BiInSb₂Te₆ [C2, #5], Imm2 order with 42% unlike pairs
functional: PET-OMAD-S (machine-learned potential)
remark: doubtful
energy relative to the Imm2 ordering with 67% unlike pairs: -3.175 meV per atom